Simulation summary

## barium strontium iron fluoride (BaSrFeF$_{6}$) in Aea2
DFT-r2SCAN results
net magnetization: 0.44 μB/atom